Computed values

compound & symmetry & system & theory & density of states within about 0.4 eV of the Fermi level [states/eV per atom] \\
\hline
tetragonal yttrium dicarbide & No. 139 & lutetium substituting for yttrium (LuY), 1 in 8 & HSE12s & 0.220 \\
Sn3Si8C3 & Cm & - & AM05 & 0.194 \\